First-principles data

According to r2SCAN+rVV10, ScTi2Co3 (P4/mmm) has a width of the hyperbolic energy window of 0.00 eV, a CIELAB chroma C*ab of 4, a lightness index L* of 76, an a* (CIE 1976 L*a*b*) of -1, a b* of -4 and a plasma energy (minimum over polarisation directions) of 3.16 eV.
At the r2SCAN+rVV10 level, ψ-Au3In2 (10-11) shows an E_vac − EF of 4.53 eV.
According to r2SCAN+rVV10, Ba2InPb (Amm2) (remark: the magnetic order is undecided) has a site magnetic moment (max.) of 0.09 Bohr magnetons, a volume magnetization μ0M of 0.04 T and a magnitude of the spin polarization at the Fermi level of 48 %.
According to DFT-r2SCAN, NdNiRu (Imma) has a V/N of 17.2 Å3/atom.
According to DFT-r2SCAN, Cu4TeS3 (Pmn2_1) has a net magnetization of 0.00 μB per atom.
According to DFT-HSE06, Cd4ZnS5 (R3m) has a calculated VBM–CBM gap of 2.19 eV.
At the DFT-r2SCAN level, ThZn3 (P63/mmc) shows a net magnetization of 0.00 μB per atom.
At the r2SCAN+rVV10 level, CaPb3Se4 (201) (Cmmm) shows a VBM depth below vacuum of 4.60 eV.
According to DFT-r2SCAN, Y5SeS5 (C2/m) has an E_form of -2.30 eV/atom.
According to vdW-DF3-opt2, CsAuCd2 (R3m) has a crystallographic density Dx of 6.89 g cm⁻³, a ΔE vs. competing phases of 17 meV per atom and a DOS at the Fermi level of 0.43 per eV per atom.
At the r2SCAN+rVV10 level, MnCo (Pm-3m) shows a calculated VBM–CBM gap of 0.00 eV.
At the r2SCAN+rVV10 level, MgRh2 (Pnma) shows a B0 of 169 GPa.